Simulation summary

Within r²SCAN, an O atom (bonded to 2 In and 1 Ga; 1.85 Å from the defect) at an O vacancy holding two H (charge +2; as one H on metal and a hydroxyl; the missing O was bonded to 2 In and 2 Ga; nearest metals Ga at 1.8 Å, In at 2.0 Å, Ga at 2.4 Å, In at 2.6 Å and In at 3.7 Å) in amorphous InGaZnO4 (cooled at 270 K/ps) (remark: such values missed their lab check; a learned potential made the glass) is found to have a quadrupole coupling C_Q of ¹⁷O of 3.56 MHz and a field-gradient asymmetry η of 0.51.
Within transition-state theory on rev-vdW-DF2//r²SCAN+rVV10, the reaction O-H* + HfCl4 → O-HfCl3* + HCl at a full inhibitor layer of HCOOH (bound by HCOOH + OH* → CHO2* + H2O; 4.1 per nm²), less one molecule per cell, on OH-terminated amorphous SiO2 (4.1 OH nm⁻²) (A = 1.45 nm², P = 10 Pa) (remark: not checked against measurements; one patch of a glass that a learned potential made; the slab has a lower form; with estimated vibrations) is found to have a log10 of the net rate per site in s⁻¹, ignoring competing reactions (150 °C) of 2.9, a log10 of the net rate per site in s⁻¹, ignoring competing reactions (250 °C) of 2.2 and a log10 of the net rate per site in s⁻¹, ignoring competing reactions (350 °C) of 1.7.